- Mg-substituted polar orthorhombic HfO2 with Mg on 3.12% of cation sites and 1.56% of the O sites vacant to compensate it, uniform switching with polar-spacer interchange, (001) film, ε_biax = 0%, one quasirandom Hf31MgO63 cell: r²SCAN+rVV10 (remark: this method missed its lab check; real films switch at far lower fields) theoretical intrinsic coercivity from the steepest slope of the polarization-reversal path, forward 19.9 MV/cm, ideal coercive field from the steepest point of the switching energy profile, backward 22.7 MV/cm
- HfO2 (polar orthorhombic, No. 29) doped with Y and Ta on 6.25% and 6.25% of the cation sites respectively, cell relaxed to zero stress, single Hf28Y2Ta2O64 SQS, all units switched together through Pbcm, oxygen penetrating the cation planes: DFT (r2SCAN) (remark: the same calculation in r2SCAN+rVV10 missed its lab check; real films switch at far lower fields) theoretical intrinsic coercivity from the steepest slope of the polarization-reversal path, forward 18.7 MV/cm, ideal coercive field from the steepest point of the switching energy profile, backward 18.6 MV/cm
- (Mg, Zr)-codoped w-GaN with Mg on 16.7% and Zr on 16.7% of cation sites, cell relaxed to zero stress, single Ga32Mg8Zr8N48 SQS, all units switched together via the layered hexagonal phase: DFT (r2SCAN) (remark: the same calculation in r2SCAN+rVV10 missed its lab check; real films switch at far lower fields) theoretical intrinsic coercivity from the steepest slope of the polarization-reversal path, forward 22.4 MV/cm, ideal coercive field from the steepest point of the switching energy profile, backward 23.2 MV/cm
- polar o-phase of Hf0.5Zr0.5O2 (space group Pca2_1) doped with W at 12.5% of cation sites and charge-balanced by vacancies on 6.25% of cation sites, cell relaxed to zero stress, single Zr14Hf12W4O64 SQS, all units switched together through Pbcm, oxygen penetrating the cation planes: DFT (LDA) (remark: the same calculation in r2SCAN+rVV10 missed its lab check; the polar phase is strongly distorted; real films switch at far lower fields) theoretical intrinsic coercivity from the steepest slope of the polarization-reversal path, forward 20.1 MV/cm, ideal coercive field from the steepest point of the switching energy profile, backward 30.7 MV/cm
- Gd-substituted polar orthorhombic ZrO2 with Gd on 6.25% of cation sites and 1.56% of the O sites vacant to compensate it, uniform switching with polar-spacer interchange, (111) film, ε_biax = +1%, one quasirandom Zr30Gd2O63 cell: DFT (LDA) (remark: the same calculation in r2SCAN+rVV10 missed its lab check; real films switch at far lower fields) theoretical intrinsic coercivity from the steepest slope of the polarization-reversal path, forward 6.1 MV/cm, ideal coercive field from the steepest point of the switching energy profile, backward 5.0 MV/cm
- Ge-substituted Pca2₁ ZrO2, 6.25% of cation sites, Zr30Ge2O64 SQS (one configuration), (111) film strained biaxially by -1%, collective polarization reversal, o-t-o path: DFT-PBEsol (remark: the same calculation in r2SCAN+rVV10 missed its lab check; real films switch at far lower fields) theoretical intrinsic coercivity from the steepest slope of the polarization-reversal path, forward 8.9 MV/cm, ideal coercive field from the steepest point of the switching energy profile, backward 7.9 MV/cm
- polar orthorhombic ZrO2 (space group Pca2₁), coherent (nucleation-free) switching via the tetragonal phase, (111) film, +3% biaxial strain: DFT-PBEsol (remark: the same calculation in r2SCAN+rVV10 missed its lab check; the tetragonal structure is no minimum here, so the path may pass by others; real films switch at far lower fields) theoretical intrinsic coercivity from the steepest slope of the polarization-reversal path, forward 4.8 MV/cm, ideal coercive field from the steepest point of the switching energy profile, backward 4.8 MV/cm
- Ti-substituted Pca2₁ ZrO2, 18.8% of cation sites, cell relaxed to zero stress, single Zr26Ti6O64 SQS, all units switched together through Pbcm, oxygen penetrating the cation planes: r²SCAN+rVV10 (remark: this method missed its lab check; real films switch at far lower fields) theoretical intrinsic coercivity from the steepest slope of the polarization-reversal path, forward 10.7 MV/cm, ideal coercive field from the steepest point of the switching energy profile, backward 10.8 MV/cm
- Bi-substituted polar orthorhombic Hf0.5Zr0.5O2 with Bi on 12.5% of cation sites and 3.12% of the O sites vacant to compensate it, σ = 0, Hf14Zr14Bi4O62 SQS (one configuration), homogeneous P reversal through P4_2/nmc: DFT-PBEsol (remark: the same calculation in r2SCAN+rVV10 missed its lab check; real films switch at far lower fields) theoretical intrinsic coercivity from the steepest slope of the polarization-reversal path, forward 9.8 MV/cm, ideal coercive field from the steepest point of the switching energy profile, backward 8.4 MV/cm
- polar orthorhombic (Pca21) ZrO2 with Ce on 6.25% of the cation sites, (001) film at +1% biaxial strain, one quasi-random Zr30Ce2O64 cell, uniform polarization reversal through the tetragonal structure: DFT (r2SCAN) (remark: the same calculation in r2SCAN+rVV10 missed its lab check; real films switch at far lower fields) theoretical intrinsic coercivity from the steepest slope of the polarization-reversal path, forward 8.2 MV/cm, ideal coercive field from the steepest point of the switching energy profile, backward 8.0 MV/cm
- Al0.83Sc0.17N (wurtzite), Y content 12.5% of cation sites, cell relaxed to zero stress, single Al34Sc8Y6N48 SQS, all units switched together via the layered hexagonal phase: r²SCAN+rVV10 (remark: this method missed its lab check; real films switch at far lower fields) theoretical intrinsic coercivity from the steepest slope of the polarization-reversal path, forward 17.9 MV/cm, ideal coercive field from the steepest point of the switching energy profile, backward 19.6 MV/cm
- (Be, Hf)-codoped w-AlN with Be on 16.7% and Hf on 16.7% of cation sites, cell relaxed to zero stress, single Al32Be8Hf8N48 SQS, all units switched together via the layered hexagonal phase: DFT (r2SCAN) (remark: the same calculation in r2SCAN+rVV10 missed its lab check; real films switch at far lower fields) theoretical intrinsic coercivity from the steepest slope of the polarization-reversal path, forward 19.2 MV/cm, ideal coercive field from the steepest point of the switching energy profile, backward 18.9 MV/cm
- polar orthorhombic (Pca21) HfO2 with Sc on 6.25% of the cation sites and compensating vacancies on 1.56% of the O sites, (001) film at -3% biaxial strain, one quasi-random Hf30Sc2O63 cell, uniform polarization reversal with oxygen crossing the cation planes, through Pbcm: DFT (LDA) (remark: the same calculation in r2SCAN+rVV10 missed its lab check; real films switch at far lower fields) theoretical intrinsic coercivity from the steepest slope of the polarization-reversal path, forward 22.1 MV/cm, ideal coercive field from the steepest point of the switching energy profile, backward 23.1 MV/cm
- polar Pca2₁ phase of HfO2 with 3.12 cat.% Ta and N on 1.56% of anion sites, σ = 0, Hf31TaO63N SQS (one configuration), homogeneous P reversal through P4_2/nmc: DFT (LDA) (remark: the same calculation in r2SCAN+rVV10 missed its lab check; real films switch at far lower fields) theoretical intrinsic coercivity from the steepest slope of the polarization-reversal path, forward 19.0 MV/cm, ideal coercive field from the steepest point of the switching energy profile, backward 19.3 MV/cm
- polar orthorhombic (Pca21) Hf0.5Zr0.5O2 with Ge on 3.12% of the cation sites and uncompensated vacancies on 1.56% of the O sites, stress-free, one quasi-random Zr16Hf15GeO63 cell, uniform polarization reversal through the tetragonal structure: r²SCAN+rVV10 (remark: this method missed its lab check; real films switch at far lower fields) theoretical intrinsic coercivity from the steepest slope of the polarization-reversal path, forward 14.5 MV/cm, ideal coercive field from the steepest point of the switching energy profile, backward 6.1 MV/cm
- polar orthorhombic (Pca21) HfO2 with Se on 6.25% of the anion sites, crossing pathway (O through the cation planes, via Pbcm), uniform ferroelectric switching in a Hf32O60Se4 supercell at zero stress: DFT (r2SCAN) (remark: the same calculation in r2SCAN+rVV10 missed its lab check; real films switch at far lower fields) theoretical intrinsic coercivity from the steepest slope of the polarization-reversal path, forward 11.0 MV/cm, ideal coercive field from the steepest point of the switching energy profile, backward 11.2 MV/cm
- polar orthorhombic (Pca21) HfO2 with Sc on 3.12% of the cation sites and Nb on 3.12% of the cation sites, stress-free, one quasi-random Hf30ScNbO64 cell, uniform polarization reversal through the tetragonal structure: r²SCAN+rVV10 (remark: this method missed its lab check; real films switch at far lower fields) theoretical intrinsic coercivity from the steepest slope of the polarization-reversal path, forward 18.7 MV/cm, ideal coercive field from the steepest point of the switching energy profile, backward 18.6 MV/cm
- Al-substituted polar orthorhombic ZrO2 with Al on 6.25% of cation sites and 1.56% of the O sites vacant to compensate it, Zr30Al2O63 SQS (one configuration), (001) film strained biaxially by -1%, collective polarization reversal, o-t-o path: DFT (r2SCAN) (remark: the same calculation in r2SCAN+rVV10 missed its lab check; real films switch at far lower fields) theoretical intrinsic coercivity from the steepest slope of the polarization-reversal path, forward 9.2 MV/cm, ideal coercive field from the steepest point of the switching energy profile, backward 5.0 MV/cm
- (Zn, Ti)-codoped w-AlN with Zn on 16.7% and Ti on 16.7% of cation sites, cell relaxed to zero stress, single Al32Zn8Ti8N48 SQS, all units switched together via the layered hexagonal phase: DFT-PBEsol (remark: the same calculation in r2SCAN+rVV10 missed its lab check; real films switch at far lower fields) theoretical intrinsic coercivity from the steepest slope of the polarization-reversal path, forward 17.6 MV/cm, ideal coercive field from the steepest point of the switching energy profile, backward 17.2 MV/cm
- Al0.67Sc0.33N (wurtzite), Y content 8.33% of cation sites, biaxially strained (+3%) (0001) film, single Al28Sc16Y4N48 SQS, coherent polarization reversal through the layered hexagonal phase: DFT (LDA) (remark: the same calculation in r2SCAN+rVV10 missed its lab check; real films switch at far lower fields) theoretical intrinsic coercivity from the steepest slope of the polarization-reversal path, forward 6.2 MV/cm, ideal coercive field from the steepest point of the switching energy profile, backward 5.9 MV/cm
- La-substituted polar orthorhombic Hf0.5Zr0.5O2 with La on 6.25% of cation sites and 1.56% of the O sites vacant to compensate it, uniform switching with polar-spacer interchange, (111) film, ε_biax = -1%, one quasirandom Hf15Zr15La2O63 cell: DFT (r2SCAN) (remark: the same calculation in r2SCAN+rVV10 missed its lab check; real films switch at far lower fields) theoretical intrinsic coercivity from the steepest slope of the polarization-reversal path, forward 8.6 MV/cm, ideal coercive field from the steepest point of the switching energy profile, backward 5.2 MV/cm
- polar orthorhombic (Pca21) Hf0.5Zr0.5O2 with N on 6.25% of the anion sites and compensating vacancies on 3.12% of the O sites, stress-free, one quasi-random Hf16Zr16O58N4 cell, uniform polarization reversal with the polar and spacer layers swapping roles: DFT (LDA) (remark: the same calculation in r2SCAN+rVV10 missed its lab check; real films switch at far lower fields) theoretical intrinsic coercivity from the steepest slope of the polarization-reversal path, forward 8.4 MV/cm, ideal coercive field from the steepest point of the switching energy profile, backward 2.7 MV/cm
- Mg-substituted wurtzite ZnO (25% of all cation sites) with substitution limited to every second c-plane cation layer, homogeneous ferroelectric switching via the layered hexagonal (h-BN-like) state, Zn36Mg12O48 supercell, zero external stress: DFT (LDA) (remark: the same calculation in r2SCAN+rVV10 missed its lab check; real films switch at far lower fields) theoretical intrinsic coercivity from the steepest slope of the polarization-reversal path, forward 15.3 MV/cm, ideal coercive field from the steepest point of the switching energy profile, backward 15.3 MV/cm
- Gd-substituted polar orthorhombic Hf0.5Zr0.5O2 with Gd on 6.25% of cation sites and 1.56% of the O sites vacant to compensate it, Hf15Zr15Gd2O63 SQS (one configuration), (111) film strained biaxially by +2%, collective polarization reversal, o-t-o path: DFT-PBEsol (remark: the same calculation in r2SCAN+rVV10 missed its lab check; the tetragonal structure is distorted; real films switch at far lower fields) theoretical intrinsic coercivity from the steepest slope of the polarization-reversal path, forward 9.1 MV/cm, ideal coercive field from the steepest point of the switching energy profile, backward 6.3 MV/cm